DFT results

We ran GGA-PBE on ordered Hf0.25Ti0.75N in No. 123 (+1% biaxial strain in the (001) plane) and found that its mean density of states in a window of roughly ±0.2 eV centred on E_F is 0.432 states/eV per atom, its energy relative to the unstrained structure is 3.760 meV per atom and its mean biaxial stress (tension positive) is 6.065 GPa.
When KBiO2 in R-3m is calculated with PBE+D3(BJ), the C13 is 41.00 GPa, the C33 is 108.3 GPa, the C44 is 35.73 GPa, the Poisson's ratio (Voigt–Reuss–Hill average) is 0.263, the polycrystalline P-wave velocity is 4.361 km s⁻¹ and the isotropic aggregate V_S is 2.473 km s⁻¹.